Simulation summary

Within GGA-PBEsol, Bi4AsO4I (space group No. 12) (+2.25% axial strain in the [100] direction) is found to have an E_strained − E_unstrained of 2.775 meV/atom and a uniaxial stress (tension positive) of 2.005 GPa.
Within PW91, AuInSeTe (space group No. 156) (at 4 GPa) is found to have a calculated VBM–CBM gap of 0.0 eV.
Within GGA-PBEsol, AgCuNiSn (space group R3m) is found to have an electronic density of states near the Fermi level (within about 0.2 eV) of 0.418 states/eV per atom.
Within HSE06@PBE, α-quartz SiO2 (space group No. 154) is found to have a calculated VBM–CBM gap of 7.5 eV. In the lab, it shows a band gap of 9.0 eV (quartz, approximate).
Within PBE+D3(BJ), Cs2AuSbI6 (space group No. 123) (remark: doubtful: it includes the strain energy of another functional's geometry) is found to have a ΔH_f of -1.0 eV atom⁻¹.
Within LDA, berlinite-type BPO4 is found to have an ε(0) of 6.
ZrSn3Se8 (space group No. 164) (+3% axial strain in the [1-100] direction) was studied in PBE+D3(BJ), where its E_strained − E_unstrained equals 5.096 meV/atom and its uniaxial stress (tension positive) equals 2.222 GPa.
Within GGA-PBEsol, an ultrathin sheet of GaTe (biaxial strain ε_∥ = +1.5%) is found to have a mean nearest-neighbour distance of 2.555 Å, a thickness d from the bottommost to the topmost atom of 4.917 Å, a minimum distance from Te to its nearest neighbors of 2.681 Å and a largest Te–ligand distance in the first coordination shell of 2.681 Å.